Calculated properties

[PET-OMAD-S (machine-learned potential)] (001) OsSbS surface in #14, 8.7 Å thick film: specific surface energy = 1.26 J m⁻²
[DFT (r2SCAN)] orthorhombic MnP in Pnma, (001) surface, 11.7 Å film (remark: doubtful: it includes the strain energy of another functional's geometry): specific surface energy = 1.65 J m⁻²
[DFT-PBE] Mn2GaSi (manganese gallium silicide) in #31, (100) slab, 7.7 Å thick film: specific surface energy = 1.26 J m⁻²
[MACE-MPA-0 (machine-learned potential)] CoVP2 in P63/mmc, (11-20) surface, 4.9 Å film: specific surface energy = 1.77 J m⁻²
[DFT (LDA)] (11-20) Zn2SeTe surface in #156, 6.3 Å thick film (remark: doubtful: it includes the strain energy of another functional's geometry): specific surface energy = 0.47 J m⁻²
[PET-OMat-S (machine-learned potential)] (110) HfTiGe2Si2 surface in #22, 4.3 Å thick film: specific surface energy = 1.15 J m⁻²
[DFT (r2SCAN)] (010) CoNiGeSi surface in #26, 5.9 Å thick film (remark: doubtful: it includes the strain energy of another functional's geometry): specific surface energy = 2.14 J m⁻²
[DFT-PBEsol] (11-20) PbSnSTe surface in #160, 6.5 Å thick film: specific surface energy = 0.43 J m⁻²
[DFT-PBE] CeFeNiSi (cerium iron nickel silicide) in #63, (001) slab, 6.0 Å thick film (remark: doubtful): specific surface energy = 1.71 J m⁻²
[DFT (LDA)] (0001) ε-indium sulphide surface, 5.8 Å thick film: specific surface energy = 0.43 J m⁻²
[DFT-PBEsol] (11-20) ZrSiC2 surface in #186, 4.9 Å thick film (remark: doubtful: the cells may differ in a second way, such as a distortion that only some of them made, so their differences needn't come from the stated change): specific surface energy = 1.62 J m⁻²
[DFT-PBE] (110) half-Heusler hafnium nickel tin surface, 8.6 Å thick film: specific surface energy = 1.88 J m⁻²
[DFT-PBEsol] Zr2Si (dizirconium silicide) in #140, (100) slab, 9.8 Å thick film: specific surface energy = 2.66 J m⁻²
[PBE+D3] CSi3 in R3m, (11-20) surface, 6.8 Å film (remark: doubtful: it includes the strain energy of another functional's geometry): specific surface energy = 1.12 J m⁻²
[PET-OMat-S (machine-learned potential)] (010) FeB-type titanium monosilicide surface in #62, 5.5 Å thick film: specific surface energy = 1.86 J m⁻²
[DFT-PBEsol] (001) face-centered cubic platinum surface, 11.7 Å thick film (remark: doubtful: it includes the strain energy of another functional's geometry): specific surface energy = 2.27 J m⁻²; vs experimental value: Pt (Fm-3m): mean surface energy 2.28 J/m² (solid at melting point)
[DFT (LDA)] TiMoNH in R3m, (11-20) surface, 4.4 Å film (remark: doubtful: it includes the strain energy of another functional's geometry): specific surface energy = 2.78 J m⁻²
[SevenNet-l3i5 (machine-learned potential)] (010) Ba2Bi2O2Se3 surface in #12, 6.2 Å thick film: specific surface energy = 0.57 J m⁻²
[PBE+D4] CdZnTe2 in P3m1, (11-20) surface, 9.0 Å film: specific surface energy = 0.32 J m⁻²
[DFT-PBEsol] (100) BVS4 surface in #82, 5.1 Å thick film: specific surface energy = -0.03 J m⁻²
[SevenNet-l3i5 (machine-learned potential)] Hf2CN in C2/m, (100) surface, 4.9 Å film: specific surface energy = 2.98 J m⁻²
[DFT-PBEsol] TiTaSi4 in C2/m, (110) surface, 10.2 Å film: specific surface energy = 1.92 J m⁻²
[DFT (LDA)] CoNiSi2 (cobalt nickel silicide) in #31, (100) slab, 7.8 Å thick film (remark: doubtful: it includes the strain energy of another functional's geometry): specific surface energy = 2.57 J m⁻²
[DFT-PBEsol] scheelite-type LuVO4 in I41/a, (001) surface, 5.5 Å film: specific surface energy = 0.74 J m⁻²